Computed values

C in place of one N atom 2.1 Å below the TiN(100) surface
functional: rev-vdW-DF2
Δz of C from the topmost clean-surface atoms (positive outward): -2.13 Å
deviation of the carbon atom from the regular lattice position: 0.01 Å
C–Ti nearest-neighbour distance: 2.01 Å
Bader charge on C: -1.80 e
maximal displacement magnitude among host atoms: 0.05 Å

C substituting for one Al atom at a depth of 5.5 Å in Al-terminated γ-TiAl(110), indices with respect to the four-atom unit cell, C leaves the site during geometry optimization
functional: rev-vdW-DF2
Δz of C from the topmost clean-surface atoms (positive outward): -5.51 Å
deviation of the carbon atom from the regular lattice position: 2.06 Å
C–Ti nearest-neighbour distance: 2.03 Å
C–Al nearest-neighbour distance: 2.05 Å
Bader charge on C: -2.04 e
maximal displacement magnitude among host atoms: 0.09 Å